Simulation summary

At the r2SCAN+rVV10 level, the InGaAs2(112) [zincblende (110)]/InSb(110) interface shows a work of separation of 0.62 J m⁻², a minimum interfacial distance of 2.64 Å and an interface dipole of 0.27 eV.
According to r2SCAN+rVV10, the PtCoO2(0001)/LaCuOS(001) interface has a minimum interfacial distance of 2.34 Å and an interface dipole of 1.22 eV.
According to a dielectric-dependent hybrid+SOC, BaTiO3/LaAl0.5Lu0.5O3 on La0.5Bi0.5ScO3(001) (remark: this method failed a lab check: barrier for electrons) has an E_c(LaAl0.5Lu0.5O3) - E_c(BaTiO3) of 3.071 eV.
At the r2SCAN level, SrHfO3 (No. 62) (remark: a coarse k-mesh leaves it low) shows a dielectric constant ε(∞) of 4.1.